DFT results

r2SCAN+rVV10 predicts that the cesium barium tantalum phosphide Cs5BaTaP4 (Cc, #9) has an avg. Bader vol. (Cs) of 39.3 Å3, an avg. Bader vol. (Ba) of 30.8 Å3, an avg. Bader vol. (Ta) of 16.6 Å3 and an avg. Bader vol. (P) of 40.2 Å3.
r²SCAN predicts that Ag2Cr2AsS6 (C2/m, #12) has an avg. Bader vol. (Ag) of 24.9 Å3, an avg. Bader vol. (Cr) of 9.5 Å3, an avg. Bader vol. (As) of 13.2 Å3 and an avg. Bader vol. (S) of 23.9 Å3.
r²SCAN gives KNb3O6(SeO3)2 (Pbcm) an avg. Bader vol. (K) of 20.1 Å3, an avg. Bader vol. (Nb) of 9.3 Å3, an avg. Bader vol. (Se) of 15.0 Å3 and an avg. Bader vol. (O) of 14.9 Å3.
r²SCAN predicts that the yttrium ruthenium boride YRu2B2 (Fddd, #70) has an avg. Bader vol. (Y) of 15.0 Å3, an avg. Bader vol. (Ru) of 18.0 Å3 and an avg. Bader vol. (B) of 10.2 Å3.
r²SCAN predicts that Y4PS3 (Cmmm, #65) has an avg. Bader vol. (Y) of 15.2 Å3, an avg. Bader vol. (P) of 29.4 Å3 and an avg. Bader vol. (S) of 27.5 Å3.
r2SCAN+rVV10 gives C2H4N6O4 (P-1, #2) an avg. Bader vol. (C) of 7.2 Å3, an avg. Bader vol. (H) of 2.8 Å3, an avg. Bader vol. (O) of 15.7 Å3 and an avg. Bader vol. (N) of 11.3 Å3.
r2SCAN+rVV10 gives Ca3Se2S (P-3m1, #164) an avg. Bader vol. (Ca) of 13.6 Å3, an avg. Bader vol. (Se) of 37.0 Å3 and an avg. Bader vol. (S) of 33.8 Å3.
r²SCAN gives FeRh4Zn2Si (P4/mmm) an avg. Bader vol. (Fe) of 10.2 Å3, an avg. Bader vol. (Rh) of 15.9 Å3, an avg. Bader vol. (Zn) of 10.0 Å3 and an avg. Bader vol. (Si) of 10.4 Å3.
r²SCAN predicts that Zr6PdP2 (P-62m) has an avg. Bader vol. (Zr) of 17.0 Å3, an avg. Bader vol. (Pd) of 24.1 Å3 and an avg. Bader vol. (P) of 23.9 Å3.
r²SCAN predicts that Hf2RhCu3 intermetallic (P4mm, #99) has an avg. Bader vol. (Hf) of 13.4 Å3, an avg. Bader vol. (Rh) of 19.1 Å3 and an avg. Bader vol. (Cu) of 15.1 Å3.
r²SCAN predicts that LaHfRh2 intermetallic (P4/mmm, #123) has an avg. Bader vol. (La) of 21.1 Å3, an avg. Bader vol. (Hf) of 13.1 Å3 and an avg. Bader vol. (Rh) of 22.6 Å3.
r²SCAN predicts that the calcium iridium germanide Ca3Ir2Ge3 (Cmcm, #63) has an avg. Bader vol. (Ca) of 13.9 Å3, an avg. Bader vol. (Ir) of 27.4 Å3 and an avg. Bader vol. (Ge) of 23.8 Å3.
r²SCAN predicts that Chevrel-phase BiMo6Se8 has an avg. Bader vol. (Bi) of 25.0 Å3, an avg. Bader vol. (Mo) of 14.2 Å3 and an avg. Bader vol. (Se) of 25.9 Å3.
r2SCAN+rVV10 predicts that C28H12F2I2N4S12 (P-1, #2) has an avg. Bader vol. (C) of 9.8 Å3, an avg. Bader vol. (H) of 5.8 Å3, an avg. Bader vol. (N) of 22.1 Å3, an avg. Bader vol. (S) of 24.4 Å3, an avg. Bader vol. (I) of 40.1 Å3 and an avg. Bader vol. (F) of 14.7 Å3.
r²SCAN gives the potassium niobium oxide KNb4O6 (P4/mmm, #123) an avg. Bader vol. (K) of 16.8 Å3, an avg. Bader vol. (Nb) of 12.4 Å3 and an avg. Bader vol. (O) of 12.6 Å3.
r2SCAN+rVV10 predicts that ScInTeSe (R3m, #160) has an avg. Bader vol. (Sc) of 11.4 Å3, an avg. Bader vol. (In) of 28.8 Å3, an avg. Bader vol. (Te) of 37.9 Å3 and an avg. Bader vol. (Se) of 33.3 Å3.